[HSE06-D3//r2SCAN+rVV10] CH4 adsorbed on bare α-quartz SiO2(0001) with siloxane-bridge termination, molecular adsorbate, areal density 0.70 nm⁻² (remark: not checked against measurements): adsorption energy (negative if bound) = -0.15 eV